Computed values

formula  space group  method  remark  net moment [μB per atom]
As2Rh5Sr  Immm  r²SCAN  -  0.00
Lu2Ta5V3Fe20  I-4m2  r²SCAN  -  1.20
Nb2Mn3Si  P63/mmc  r²SCAN  the magnetic order is undecided  0.00
BiSbS  P4/nmm  r2SCAN+rVV10  -  0.00
O4Sc3  Cc  r²SCAN  -  0.00
Al2FeTa  Cm  r²SCAN  -  0.00
BaGa5Ti3  P6/mmm  r²SCAN  -  0.41
CoO7SeW  P2_1  r2SCAN+U+rVV10  -  0.00
Cl7TlYbZn  P-1  r²SCAN  the magnetic order is undecided  0.05
BiCoO6Y  P4/nmm  r2SCAN+U+rVV10  -  0.15
Al2MgO6Si  Cmcm  r²SCAN  -  0.00
Al6Fe3MoSi2  P4/nmm  r²SCAN  -  0.00
CrIr4Mn  Pmmn  GGA-PBEsol  the magnetic order is undecided  0.14
Cu2Fe5Ni2O12  C2/m  r²SCAN  -  1.43
CrO7SiTe  P-1  r2SCAN+rVV10  the magnetic order is undecided  0.05
LiMg5Ni2O8  Immm  r2SCAN+U  -  0.19
MoN3Na3  Cc  r²SCAN  -  0.00
CuO3Os  C2/m  r2SCAN+U  -  0.00
CoCuMgO3  P2_1/c  r2SCAN+U  the magnetic order is undecided  0.33
CoF5Mo  P-1  r2SCAN+U  -  0.00
Ag6Au2Te3S  R32  r2SCAN+rVV10  -  0.00
Si3BN5  P-6  r²SCAN  -  0.00
CoFeNb  Imma  r²SCAN  -  1.46
Hf6N  R-3  r²SCAN  -  0.00